First-principles data

With PW6B95-D3(BJ)//ωB97X-D3(BJ), we obtain for gas-phase ligand exchange between NbBr$_{5}$ and AlH(CH$_{3}$)$_{2}$ to form NbHBr$_{4}$ and Al(CH$_{3}$)$_{2}$Br (remark: not checked against measurements) a ΔH of reaction at 298 K of -68.9 kJ mol⁻¹.
Calculations on a two-atom system of uncharged Ag and La in free space (lowest-energy electronic solution found, head-on encounter, energy as E$_{CM}$) with scalar-relativistic Hartree-Fock (remark: not checked against measurements) yield a closest-approach distance at 3000 eV of 0.528 Å.
Calculations on an O atom (bonded to C; O-C 1.16 Å; one of 2 alike) of intact adsorbed Ni(CO)4 on pristine NiAl(110) (1.08 nm⁻² coverage) with RPBE ΔSCF on r2SCAN+rVV10 geometries (remark: not checked against measurements; partly dissociated, with a bond stretched by over 18%; at best metastable, as a reacted form is lower) yield an O 1s binding energy shift relative to O bonded to C in gas-phase Ni(CO)$_{4}$ (work function of the adsorbate-free surface added) of -3.80 eV.
With scalar-relativistic r2SCAN, we obtain for a two-atom system of uncharged He and Mn in free space (putative electronic ground state) a ΔE from the lowest to the next-lowest electronic configuration found at R = 1.5 Å of 0.58 eV, a ΔE from the lowest to the next-lowest electronic configuration found at R = 1.6 Å of 0.67 eV and a ΔE from the lowest to the next-lowest electronic configuration found at R = 1.8 Å of 0.84 eV.